the H-decorated V_O near the interface between SiO₂ and the polar GaN surfaces (SiO₂/GaN interface #2 (N-polar, (0001̄)), 1.4 Å on the amorphous SiO₂ side) was studied in DFT-HSE06 (remark: one site in one model; the passivant doesn't stay bonded at the defect; not checked against measurements), where its H passivation (binding) energy vs. interstitial H at 3.9 Å depth in amorphous SiO₂, EC − EF = 0 in GaN, positive if bound equals -0.06 eV.